| Formula | Space group | System | Method | Remark | Formation energy [eV/atom] |
|---|---|---|---|---|---|
| Al2Cu3Ag3 | Pm | - | PET-OMat-S (machine-learned potential) | - | -0.08 |
| Al4CuRu | Cmmm | - | DFT-PBEsol | doubtful: it includes the strain energy of another functional's geometry | -0.35 |
| BAlAsN | P3m1 | - | PET-OMat-S (machine-learned potential) | - | -0.56 |
| ScAl3O6 | R3 | - | DFT (LDA) | doubtful: it includes the strain energy of another functional's geometry | -3.46 |
| ordered Ga0.5Al0.5N | P3m1 | P3m1-type order, 17% pairs of dissimilar atoms | PW91 | doubtful: it includes the strain energy of another functional's geometry | -0.98 |
| TaOS | Pmn21 | - | DFT-PBEsol | - | -1.68 |
| In2NP | P-6m2 | - | DFT (LDA) | - | 0.47 |
| CuAl3 | Pm-3m | - | PET-MAD-S 1.6 (machine-learned potential) | - | -0.06 |
| Al2BiLaO6 | P4/nbm | - | DFT-PBE | doubtful: it includes the strain energy of another functional's geometry | -2.68 |
| Pd6FeMn | Fm-3m | - | DFT-PBEsol | doubtful: it includes the strain energy of another functional's geometry | -0.12 |
| Mo4Ti3 | C2/m | - | DFT (r2SCAN) | - | -0.12 |
| ZnSnSe2 | R-3m | - | DFT-PBEsol | - | -0.40 |